Computed values

At the LC-ωPBE + transition-state theory with a kT/h prefactor level, a near-interface Si dangling bond backed by three N, Si₃N₄ on the polar faces of Al₀.₂₅Ga₀.₇₅N (1.0 Å into the amorphous Si3N4 from interface 2, the N face, (000-1), of Al0.25Ga0.75N against Si3N4, total charge 0, reaction: Si• + H2O → Si-OH + H) (remark: one path at one site in one model; the released atom ends up bonded, not free; not checked against measurements) shows a log10 of the ZPE-corrected forward rate constant in s⁻¹ at 125 °C of -1.4, a log10 of the ZPE-corrected forward rate constant in s⁻¹ at 400 °C of 4.7, a log10(k_reverse [s⁻¹]) at 125 °C, incl. ZPE of 2.9 and a log10(k_reverse [s⁻¹]) at 400 °C, incl. ZPE of 7.2.
At the HSE06 + transition-state theory with a kT/h prefactor level, V_O near the a-HfO₂/a-InGaZn₄O₇ interface (2.7 Å into the amorphous InGaZn4O7 from interface 1, total charge +1, reaction: H in the O vacancy → the vacancy + H on a nearby anion) (remark: one path at one site in one model; the reactants have a lower arrangement; not checked against measurements) shows a log10 of the ZPE-corrected forward rate constant in s⁻¹ at 125 °C of -2.0 and a log10 of the ZPE-corrected forward rate constant in s⁻¹ at 400 °C of 4.3.
At the r²SCAN + transition-state theory with a kT/h prefactor level, Si_2O≡Si dangling bond near the interface in Si(001)/SiO₂/HfO₂ (0.6 Å into the Si from interface 1, the upper (001) face of Si against SiO2, total charge 0, reaction: Si• + H2O → Si-OH + H) (remark: one path at one site in one model; the released atom ends up bonded, not free; an end point may not be fully relaxed; not checked against measurements) shows a log10 of the ZPE-corrected forward rate constant in s⁻¹ at 125 °C of -9.8, a log10 of the ZPE-corrected forward rate constant in s⁻¹ at 400 °C of -0.3, a log10(k_reverse [s⁻¹]) at 125 °C, incl. ZPE of 5.2 and a log10(k_reverse [s⁻¹]) at 400 °C, incl. ZPE of 8.6.
According to r²SCAN + transition-state theory with a kT/h prefactor, a near-interface Si dangling bond backed by three N, Si₃N₄ on the polar faces of GaN (5.1 Å into the amorphous Si3N4 from interface 2, the N face, (000-1), of GaN against Si3N4, total charge 0, reaction: Si• + NH3 → Si-NH2 + H) (remark: one path at one site in one model; the bonds that change differ from those named; the released atom ends up bonded, not free; a carrier stays in the bands, so the reacting atoms have another charge; not checked against measurements) has a log10 of the ZPE-corrected forward rate constant in s⁻¹ at 125 °C of 5.7, a log10 of the ZPE-corrected forward rate constant in s⁻¹ at 400 °C of 8.9, a log10(k_reverse [s⁻¹]) at 125 °C, incl. ZPE of 5.8 and a log10(k_reverse [s⁻¹]) at 400 °C, incl. ZPE of 8.9.
At the RPBE + transition-state theory with a kT/h prefactor level, a regular Si-Si bond near the interface of SiO2 on Si(001) (model 2) (1.9 Å into the Si from interface 1, total charge 0, reaction: Si-Si + H2O → Si-OH + H-Si) (remark: one path at one site in one model; not checked against measurements) shows a log10 of the ZPE-corrected forward rate constant in s⁻¹ at 125 °C of -6.1, a log10 of the ZPE-corrected forward rate constant in s⁻¹ at 400 °C of 1.9, a log10(k_reverse [s⁻¹]) at 125 °C, incl. ZPE of -10.2 and a log10(k_reverse [s⁻¹]) at 400 °C, incl. ZPE of -0.5.
At the HISS + transition-state theory with a kT/h prefactor level, near-interface regular oxygen atom, a-HfO₂ on a-InGaZnO₄ (6.5 Å into the amorphous InGaZnO4 from interface 2, total charge +1, reaction: O-H → H on another O, sought towards the channel's middle) (remark: one path at one site in one model; not checked against measurements) shows a log10 of the ZPE-corrected forward rate constant in s⁻¹ at 125 °C of 9.5, a log10 of the ZPE-corrected forward rate constant in s⁻¹ at 400 °C of 11.1, a log10(k_reverse [s⁻¹]) at 125 °C, incl. ZPE of 3.1 and a log10(k_reverse [s⁻¹]) at 400 °C, incl. ZPE of 7.3.
According to r²SCAN + transition-state theory with a kT/h prefactor, an O vacancy near the interface of amorphous SiO2 on amorphous InGaZnO4 (2.2 Å into the amorphous InGaZnO4 from interface 1, total charge +1, reaction: H in the O vacancy → the vacancy + H on a nearby anion) (remark: one path at one site in one model; may include a change elsewhere in the stack; not checked against measurements) has a log10 of the ZPE-corrected forward rate constant in s⁻¹ at 125 °C of -5.0 and a log10 of the ZPE-corrected forward rate constant in s⁻¹ at 400 °C of 2.5.
At the HISS + transition-state theory with a kT/h prefactor level, a Si dangling bond (backed by three Si, a centre of the Pb family) near the interface of Si(001) surface covered with Si₄O₅N₂ (0.9 Å into the Si from interface 1, total charge 0, reaction: Si-H → bare Si + H on a nearby anion) (remark: one path at one site in one model; the bonds that change differ from those named; the same calculation in HSE06 missed its lab check) shows a log10 of the ZPE-corrected forward rate constant in s⁻¹ at 125 °C of -14.0, a log10 of the ZPE-corrected forward rate constant in s⁻¹ at 400 °C of -2.8, a log10(k_reverse [s⁻¹]) at 125 °C, incl. ZPE of 1.6 and a log10(k_reverse [s⁻¹]) at 400 °C, incl. ZPE of 6.5.
At the r²SCAN+rVV10 + transition-state theory with a kT/h prefactor level, a regular Ge-Ge bond near the interface of nitrided GeO2 on Ge(001) (1.1 Å into the Ge from interface 2, total charge 0, reaction: among the atoms of Ge-Ge + HF, a step that breaks Ge-Ge and F-H and forms Ge-H, Ge-H and Ge-F) (remark: one path at one site in one model; a more direct path may be much lower; not checked against measurements) shows a log10 of the ZPE-corrected forward rate constant in s⁻¹ at 125 °C of -6.8, a log10 of the ZPE-corrected forward rate constant in s⁻¹ at 400 °C of 1.5, a log10(k_reverse [s⁻¹]) at 125 °C, incl. ZPE of -0.9 and a log10(k_reverse [s⁻¹]) at 400 °C, incl. ZPE of 5.0.
According to r²SCAN + transition-state theory with a kT/h prefactor, an N dangling bond (backed by three Ga) near the interface of SiO2 on the polar faces of GaN (1.0 Å into the GaN from interface 2, the N face, (000-1), of GaN against SiO2, total charge 0, reaction: N• + H2 → N-H + H) (remark: one path at one site in one model; the reactants have a lower arrangement; not checked against measurements) has a log10 of the ZPE-corrected forward rate constant in s⁻¹ at 125 °C of 9.2 and a log10 of the ZPE-corrected forward rate constant in s⁻¹ at 400 °C of 11.0.
According to r²SCAN + transition-state theory with a kT/h prefactor, a Si dangling bond (backed by two Si and one Ge, a model of the Pb1 centre) near the interface of Si₀.₇₅Ge₀.₂₅(001)/SiO₂ interface with Si₀.₇₅Ge₀.₂₅ pseudomorphically strained to Si (1.0 Å into the Si0.75Ge0.25 from interface 1, total charge 0, reaction: Si• + H2O → Si-OH + H) (remark: one path at one site in one model; the released atom ends up bonded, not free; an end point may not be fully relaxed; not checked against measurements) has a log10 of the ZPE-corrected forward rate constant in s⁻¹ at 125 °C of -9.2, a log10 of the ZPE-corrected forward rate constant in s⁻¹ at 400 °C of 0.1, a log10(k_reverse [s⁻¹]) at 125 °C, incl. ZPE of -9.7 and a log10(k_reverse [s⁻¹]) at 400 °C, incl. ZPE of -0.2.
According to HISS + transition-state theory with a kT/h prefactor, regular Ga-O bond near the a-Al₂O₃/a-In₃GaZn₂O₈ interface (0.4 Å into the amorphous Al2O3 from interface 1, total charge 0, reaction: Ga-O + HF → Ga-F + H-O) (remark: one path at one site in one model; an end point may not be fully relaxed; not checked against measurements) has a log10 of the ZPE-corrected forward rate constant in s⁻¹ at 125 °C of 10.7, a log10 of the ZPE-corrected forward rate constant in s⁻¹ at 400 °C of 11.8, a log10(k_reverse [s⁻¹]) at 125 °C, incl. ZPE of 10.9 and a log10(k_reverse [s⁻¹]) at 400 °C, incl. ZPE of 12.0.
At the HSE06 + transition-state theory with a kT/h prefactor level, a regular Ga-O bond near the interface of amorphous Al2O3 on amorphous InGa3Zn2O8 (1.3 Å into the amorphous Al2O3 from interface 1, total charge 0, reaction: among the atoms of Ga-O + H2, a step that breaks H-H and forms O-H and Al-H) (remark: one path at one site in one model; a more direct path may be much lower; a higher saddle may be missing; not checked against measurements) shows a log10 of the ZPE-corrected forward rate constant in s⁻¹ at 125 °C of -5.0, a log10 of the ZPE-corrected forward rate constant in s⁻¹ at 400 °C of 2.6, a log10(k_reverse [s⁻¹]) at 125 °C, incl. ZPE of 6.8 and a log10(k_reverse [s⁻¹]) at 400 °C, incl. ZPE of 9.5.
At the HISS + transition-state theory with a kT/h prefactor level, an O vacancy near the interface of amorphous HfO2 on amorphous InGa3Zn2O8 (0.9 Å into the amorphous HfO2 from interface 2, total charge +1, reaction: H in the O vacancy → the vacancy + H on a nearby anion) (remark: one path at one site in one model; not checked against measurements) shows a log10 of the ZPE-corrected forward rate constant in s⁻¹ at 125 °C of -8.9 and a log10 of the ZPE-corrected forward rate constant in s⁻¹ at 400 °C of 0.2.
According to RPBE + transition-state theory with a kT/h prefactor, a near-interface Si dangling-bond defect backed by one N and two C at nitrided SiO₂ on 4H-SiC(112̄0) (0.6 Å into the 4H-SiC from interface 2, total charge 0, reaction: Si-H → bare Si + H on a nearby anion) (remark: one path at one site in one model; the same calculation in HSE06 missed its lab check) has a log10 of the ZPE-corrected forward rate constant in s⁻¹ at 125 °C of -24.8, a log10 of the ZPE-corrected forward rate constant in s⁻¹ at 400 °C of -9.2, a log10(k_reverse [s⁻¹]) at 125 °C, incl. ZPE of -2.8 and a log10(k_reverse [s⁻¹]) at 400 °C, incl. ZPE of 3.9.
According to HSE06 + transition-state theory with a kT/h prefactor, regular In-O bond near the a-Al₂O₃/a-InGaZnO₄ interface (2.0 Å into the amorphous InGaZnO4 from interface 1, total charge 0, reaction: In-O + H2O → In-OH + H-O) (remark: one path at one site in one model; the bonds that change differ from those named; not checked against measurements) has a log10 of the ZPE-corrected forward rate constant in s⁻¹ at 125 °C of 9.3, a log10 of the ZPE-corrected forward rate constant in s⁻¹ at 400 °C of 11.0, a log10(k_reverse [s⁻¹]) at 125 °C, incl. ZPE of 7.1 and a log10(k_reverse [s⁻¹]) at 400 °C, incl. ZPE of 9.7.
According to HISS + transition-state theory with a kT/h prefactor, a Si dangling bond with three Si back-bonds in the near-interface region of Si(001) covered by HfO₂ (0.7 Å into the Si from interface 2, the lower (001) face of Si against HfO2, total charge +1, reaction: Si-H + H in a bond of the channel → bare Si + H2) (remark: one path at one site in one model; the same calculation in HSE06 missed its lab check) has a log10 of the ZPE-corrected forward rate constant in s⁻¹ at 125 °C of 0.5, a log10 of the ZPE-corrected forward rate constant in s⁻¹ at 400 °C of 5.8, a log10(k_reverse [s⁻¹]) at 125 °C, incl. ZPE of 7.1 and a log10(k_reverse [s⁻¹]) at 400 °C, incl. ZPE of 9.7.
According to HISS + transition-state theory with a kT/h prefactor, trivalent Ge center back-bonded to two Ge atoms and one O atom near the Ge(001)/SiO₂ interface (0.6 Å into the Ge from interface 1, total charge 0, reaction: Ge-H → bare Ge + H in a nearby bond) (remark: one path at one site in one model; not checked against measurements) has a log10 of the ZPE-corrected forward rate constant in s⁻¹ at 125 °C of -14.2, a log10 of the ZPE-corrected forward rate constant in s⁻¹ at 400 °C of -2.9, a log10(k_reverse [s⁻¹]) at 125 °C, incl. ZPE of 4.9 and a log10(k_reverse [s⁻¹]) at 400 °C, incl. ZPE of 8.4.
According to r²SCAN + transition-state theory with a kT/h prefactor, a threefold-coordinated Ge with two Si and one Ge neighbours and an unpaired dangling bond, near SiO₂ on relaxed Si₀.₂₅Ge₀.₇₅(001) (1.4 Å into the Si0.25Ge0.75 from interface 1, total charge 0, reaction: Ge• + H2 → Ge-H + H) (remark: one path at one site in one model; the released atom ends up bonded, not free; the same calculation in HSE06 missed its lab check) has a log10 of the ZPE-corrected forward rate constant in s⁻¹ at 125 °C of -2.3, a log10 of the ZPE-corrected forward rate constant in s⁻¹ at 400 °C of 4.1, a log10(k_reverse [s⁻¹]) at 125 °C, incl. ZPE of 1.0 and a log10(k_reverse [s⁻¹]) at 400 °C, incl. ZPE of 6.1.
At the r²SCAN + transition-state theory with a kT/h prefactor level, regular Al-O bond near the a-Al₂O₃/a-InGaZn₄O₇ interface (1.3 Å into the amorphous Al2O3 from interface 2, total charge 0, reaction: Al-O + H2 → Al-H + H-O) (remark: one path at one site in one model; more than one step, with one saddle converged; not checked against measurements) shows a log10 of the ZPE-corrected forward rate constant in s⁻¹ at 125 °C of -20.3, a log10 of the ZPE-corrected forward rate constant in s⁻¹ at 400 °C of -6.5, a log10(k_reverse [s⁻¹]) at 125 °C, incl. ZPE of 6.9 and a log10(k_reverse [s⁻¹]) at 400 °C, incl. ZPE of 9.6.
At the HSE06 + transition-state theory with a kT/h prefactor level, a near-interface N dangling bond back-bonded to three Ga atoms in Al₂O₃/GaN(0001) (1.0 Å into the GaN from interface 2, the N face, (000-1), of GaN against Al2O3, total charge +1, reaction: among the atoms of N-H + H on an anion, a step that breaks N-H, O-H, Al-O, Al-O and Al-O and forms N-H, O-Al and O-H) (remark: one path at one site in one model; a more direct path may be much lower; more than one step, with one saddle converged; the reactants have a lower arrangement; not checked against measurements) shows a log10 of the ZPE-corrected forward rate constant in s⁻¹ at 125 °C of 3.8 and a log10 of the ZPE-corrected forward rate constant in s⁻¹ at 400 °C of 7.8.
At the HSE06 + transition-state theory with a kT/h prefactor level, V_O near the a-HfO₂/a-SiO₂ interface (5.4 Å into the amorphous SiO2 from interface 1, total charge +1, reaction: Si-H-Si → Si-Si + H on a nearby anion) (remark: one path at one site in one model; not checked against measurements) shows a log10 of the ZPE-corrected forward rate constant in s⁻¹ at 125 °C of -12.4, a log10 of the ZPE-corrected forward rate constant in s⁻¹ at 400 °C of -1.8, a log10(k_reverse [s⁻¹]) at 125 °C, incl. ZPE of -14.8 and a log10(k_reverse [s⁻¹]) at 400 °C, incl. ZPE of -3.3.
According to r²SCAN+rVV10 + transition-state theory with a kT/h prefactor, an O vacancy near the HfO₂/SiO₂/Si₀.₇₅Ge₀.₂₅(001) interface (Si₀.₇₅Ge₀.₂₅ strained to Si) (1.2 Å into the amorphous SiO2 from interface 1, the upper (001) face of Si0.75Ge0.25 against SiO2, total charge 0, reaction: Si-Si + H2 → Si-H + H-Si) (remark: one path at one site in one model; not checked against measurements) has a log10 of the ZPE-corrected forward rate constant in s⁻¹ at 125 °C of -12.9, a log10 of the ZPE-corrected forward rate constant in s⁻¹ at 400 °C of -2.1, a log10(k_reverse [s⁻¹]) at 125 °C, incl. ZPE of -25.4 and a log10(k_reverse [s⁻¹]) at 400 °C, incl. ZPE of -9.5.
At the HSE06 + transition-state theory with a kT/h prefactor level, an oxygen vacancy near the a-SiO₂/β-Ga₂O₃(010) interface (0.8 Å into the β-Ga2O3 from interface 1, total charge +1, reaction: H in the O vacancy → the vacancy + H on a nearby anion) (remark: one path at one site in one model; may include a change elsewhere in the stack; not checked against measurements) shows a log10 of the ZPE-corrected forward rate constant in s⁻¹ at 125 °C of -8.3 and a log10 of the ZPE-corrected forward rate constant in s⁻¹ at 400 °C of 0.6.
At the HSE06 + transition-state theory with a kT/h prefactor level, an N dangling bond (backed by two Si) near the interface of Si3N4 on Si(001) (1.6 Å into the amorphous Si3N4 from interface 1, total charge +1, reaction: among the atoms of N-H + H on an anion, a step that breaks Si-Si, N-H and N-H and forms Si-N, Si-H and N-H) (remark: one path at one site in one model; a more direct path may be much lower; more than one step, with one saddle converged; not checked against measurements) shows a log10 of the ZPE-corrected forward rate constant in s⁻¹ at 125 °C of -32.8, a log10 of the ZPE-corrected forward rate constant in s⁻¹ at 400 °C of -13.9, a log10(k_reverse [s⁻¹]) at 125 °C, incl. ZPE of -40.2 and a log10(k_reverse [s⁻¹]) at 400 °C, incl. ZPE of -18.3.
At the HSE06 + transition-state theory with a kT/h prefactor level, an As dangling bond (backed by one Al, one Ga and one In) near the interface of Al2O3 on As-terminated In0.5Ga0.5As(001) (1.1 Å into the In0.5Ga0.5As from interface 1, the upper As-terminated (001) face of In0.5Ga0.5As against Al2O3, total charge 0, reaction: As-H → bare As + H in a nearby bond) (remark: one path at one site in one model; the bonds that change differ from those named; not checked against measurements) shows a log10 of the ZPE-corrected forward rate constant in s⁻¹ at 125 °C of -2.3, a log10 of the ZPE-corrected forward rate constant in s⁻¹ at 400 °C of 4.1, a log10(k_reverse [s⁻¹]) at 125 °C, incl. ZPE of 8.0 and a log10(k_reverse [s⁻¹]) at 400 °C, incl. ZPE of 10.3.
At the r²SCAN+rVV10 + transition-state theory with a kT/h prefactor level, an O vacancy near the interface of amorphous HfO2 on amorphous In3GaZn2O8 (1.2 Å into the amorphous In3GaZn2O8 from interface 1, total charge 0, reaction: the O vacancy + H2 → 2 H on its cations) (remark: one path at one site in one model; not checked against measurements) shows a log10 of the ZPE-corrected forward rate constant in s⁻¹ at 125 °C of -1.6, a log10 of the ZPE-corrected forward rate constant in s⁻¹ at 400 °C of 4.5, a log10(k_reverse [s⁻¹]) at 125 °C, incl. ZPE of -6.8 and a log10(k_reverse [s⁻¹]) at 400 °C, incl. ZPE of 1.5.
According to r²SCAN + transition-state theory with a kT/h prefactor, a Ge dangling bond with three Ge back-bonds in the near-interface region of Ge(001) covered by HfO₂ (0.7 Å into the Ge from interface 2, the lower (001) face of Ge against HfO2, total charge +1, reaction: Ge-H + H in a bond of the channel → bare Ge + H2) (remark: one path at one site in one model; an end point may not be fully relaxed; may include a change elsewhere in the stack; more than one step, with one saddle converged; the reactants have a lower arrangement; not checked against measurements) has a log10 of the ZPE-corrected forward rate constant in s⁻¹ at 125 °C of 2.5 and a log10 of the ZPE-corrected forward rate constant in s⁻¹ at 400 °C of 7.0.
According to RPBE + transition-state theory with a kT/h prefactor, a Si dangling bond (Si₂Ge back-bonds) near the interface of HfO₂/SiO₂ with Si₀.₅Ge₀.₅(001) strained to the Si lattice (0.5 Å into the Si0.5Ge0.5 from interface 1, the upper (001) face of Si0.5Ge0.5 against SiO2, total charge 0, reaction: Si• + H2 → Si-H + H) (remark: one path at one site in one model; the bonds that change differ from those named; the released atom ends up bonded, not free; the same calculation in HSE06 missed its lab check) has a log10 of the ZPE-corrected forward rate constant in s⁻¹ at 125 °C of -3.1, a log10 of the ZPE-corrected forward rate constant in s⁻¹ at 400 °C of 3.7, a log10(k_reverse [s⁻¹]) at 125 °C, incl. ZPE of -0.5 and a log10(k_reverse [s⁻¹]) at 400 °C, incl. ZPE of 5.2.